DFT results

When the (Mg_{In}–v_{O}) defect complex in bixbyite diindium trioxide (charge +2, spin 1/2, on the In site with 6 O at a mean 2.19 Å, about C1 symmetry, nucleus: In with 6 O at 2.11 to 2.27 Å, 2.27 Å from the atom with the most spin) is calculated with HSE06, the quadrupolar coupling constant CQ of ¹¹⁵In is 170 MHz, the ηQ is 0.58, the Voronoi spin population of the atom is -0.005 electrons, the s-orbital spin population in the atom's PAW sphere is -0.003 electrons and the p contribution to the site's PAW-sphere spin magnetisation is -0.004 electrons.